DFT results

Within PBEsol, the (110) surface of Ni3Sn2Sb (Cmcm) (11.8 Å film) is found to have a surface energy σ of 1.4 J/m2.